Computed values

Task: estimate the HSE06+D3 result for OF₆C (Cmm2, orthorhombic).
Answer: formation energy from the elements -1.24 eV per atom